1. Hf₃Ti₂N₅(001) surface [#139], 11.0 Å thin film: HISS work function 1.98 eV
2. chalcopyrite zinc germanium nitride(110) surface, 6.4 Å thin film: HSEsol electron affinity 3.94 eV
3. MgPt₄PdSb [#123], Pd_{Sb}⁰ defect, 28-atom cell, chemical potentials of the pure elements: HSE06 (remark: doubtful: it includes the strain energy of another functional's geometry) formation energy 3.34 eV
4. Ti₂Nb₄CN₅ [#1], P_{N} defect (site 1 of 5), 1 out of 15: r²SCAN substitution energy 2.93 eV